Simulation summary

crystal; space group; system; theory; remark; result
pristine (-111) facet of m-HfO2; -; "C atom (in C3H9OSi; bonded to 3 H and Si; C-Si 1.86 Å; one of 2 alike) of reacted SiMe3(OH) (split into C3H9OSi (on Hf) and H (on O)), areal coverage of 0.76 per square nanometer"; PBEsol ΔSCF on r2SCAN+rVV10 geometries; "its lab check passed, but had no case like this; other products may be lower"; C 1s binding energy (referenced to the vacuum level of the adsorbate-free surface, calibrated to one measured line) 288.97 eV
SiFI2 adsorbed on the Si-terminated HfSi(210) surface (b < c < a); -; -; rev-vdW-DF2; -; "total net Bader charge summed over the adsorbate atoms -0.72 e; ΔΦ upon adsorption (1 adsorbate per 1.07 nm²) 0.43 eV; maximum harmonic vibrational wavenumber of the adsorbate 795 1/cm"
alpha-AlF3 (01-12), 6-fold coordinated site; -; reaction Al(py)2* + 3 F* → Al vacancy + AlF3(py)2(g) (py = pyridine) at a top Al atom (originally bonded to 6 F), 1.92 nm^2 surface supercell; HSE06-D3(BJ)//r2SCAN+rVV10; "not checked against measurements; a state may be metastable"; energy required for desorption of the etch product 4.84 eV
the reaction TiCpCl3* → TiCpCl2* + Cl* on Al-terminated γ-TiAl(110) precovered with 3.7 CH3CH(CH2)CH3 per nm²; -; 1.37 nm² cell; harmonic transition-state theory on RPBE//rev-vdW-DF2; "the surface itself rearranges; the barrier may be too high, as the path starts above the reactants' lowest state; the layer rearranges into a higher form than its reference, and a lower one may exist; may include a further rebuilding of the surface; may be too fast, as any rise to the separated fragments isn't counted; the reactant is unbound in this method, so this means little"; "log10 k_fwd (s⁻¹) at 200 °C -7.0; log10 k_fwd (s⁻¹) at 300 °C -3.5; log10 k_fwd (s⁻¹) at 400 °C -1.0"
reaction Sc(N(CH3)2)3* → Sc(CH3NCH2)(N(CH3)2)2* + H* on Al/Sc-terminated Al3Sc(111) precovered with 10.3 H per nm²; -; cell cross-section 2.03 nm^2; harmonic transition-state theory on optB88-vdW//rev-vdW-DF2; "the same calculation in rev-vdW-DF2 missed its lab check on clean surfaces' barriers; may be too fast, as any rise to the separated fragments isn't counted"; log₁₀ of the reaction probability per gas-surface collision at 300 °C, without blocking by the layer 0.0
Al8SbAs7; F-43m, #216; aluminum-site sodium, ordered alloy, 16e site, 4 As neighbours at a mean 2.48 Å; HSE06; -; "dNN(Na–As) at q = -1 2.69 Å; off-centre displacement of the Na atom at charge -1 0.15 Å; dNN(Na–As) at q = -2 2.66 Å; off-centre displacement of the Na atom at charge -2 0.02 Å"
bare (110)-oriented niobium surface; -; ordered monolayer of the carboxylic acid C13H26O2 (R-COOH → RCOO* + ½ H2, R = dodecyl); optB88-vdW on rev-vdW-DF2 geometries; "not checked against measurements; a small difference, which magnifies errors; at one density or more, a carboxylate has bent over, and binds through its carbon too"; "incremental reaction energy per added molecule (3.72 → 4.34 nm⁻², negative if exothermic) -3.7 eV; incremental reaction energy per added molecule (4.34 → 5.21 nm⁻², negative if exothermic) -3.3 eV"
decomposition of SiH3N(CH3)2* to SiH2N(CH3)2* + H* over silicon-terminated tetragonal WSi2(112) with preadsorbed chlorine (8.0 atoms/nm²); -; cell cross-section 1.24 nm^2; optB88-vdW//rev-vdW-DF2; "the same calculation in rev-vdW-DF2 missed its lab check on clean surfaces' barriers; the layer has a lower arrangement that the search missed; the surface itself rearranges; may include a further rebuilding of the surface; it binds differently on the clean surface"; transition-state energy relative to that on the clean surface, both referenced to the gas phase 1.99 eV
amorphous indium gallium zinc oxide with an atomic ratio of In:Ga:Zn = 1:2:1; -; "Zn atom (bonded to 5 O; to 4 O without the defect; 3.91 Å from the defect) at an O vacancy (charge +2; the missing O was bonded to 2 Ga and 2 Zn; nearest metals Ga at 2.1 Å, Zn at 2.2 Å, Zn at 2.5 Å, Ga at 2.6 Å and Ga at 3.4 Å)"; r2SCAN; "not checked against measurements; a learned potential made the glass; without the cell's charged background, about 0.2 eV higher per unit of positive charge; with the core hole its sign may differ"; "Zn 1s binding energy shift in the initial-state approximation, relative to the Zn mean in the pristine film 0.39 eV; initial-state Zn 1s core-level binding energy shift relative to the same atom in the defect-free structure 0.26 eV"
ZB InP; -; indium-site gold, most favourable atomic arrangement for each defect charge; DD-r2SCAN; the spin is unsure; "lowest eigenvalue of the elastic dipole tensor in charge state 0 (positive for lattice expansion) -5.9 eV; second-largest principal component of the elastic dipole tensor for charge state 0 (positive if the defect expands the lattice) -5.3 eV; maximum eigenvalue of the elastic dipole tensor Pij for q = 0 (positive = expansive) 0.5 eV"
Zn_Al near the a-Al2O3/a-In3GaZn2O8 interface; -; layer: amorphous Al2O3, distance from interface 2: 0.7 Å, bonded atoms: 5 O; HSE06; "one site in one model; shallow levels aren't counted"; "energetically favored charge state with the Fermi level at the top of the valence band of amorphous In3GaZn2O8 0.00 e; equilibrium defect charge in the n-type limit, EF = EC of amorphous In3GaZn2O8 -1 e"
reaction 3/2 HfSi(s) + SiH3Cl(g) → 5/4 HfSi2(s) + 1/4 HfCl4(g) + 3/2 H2(g); -; -; optB88-vdW//rev-vdW-DF2; this method missed its lab check, putting depositions too far uphill; "electronic energy of reaction -0.47 eV; ΔG_rxn (200 °C, each gas at 1 bar) -0.85 eV; ΔG_rxn (300 °C, each gas at 1 bar) -0.91 eV; ΔG_rxn (400 °C, each gas at 1 bar) -0.99 eV"